Computed values

DFT-r2SCAN predicts that La2PtAs2 (lanthanum platinum arsenide) (P6_3/mmc) has an a of 4.376 Å, a unit-cell parameter c of 15.35 Å, a ρ of 8.127 g/cm3, a nearest-neighbor distance averaged over all atoms of 2.875 Å and a shortest nearest-neighbor distance of 2.526 Å.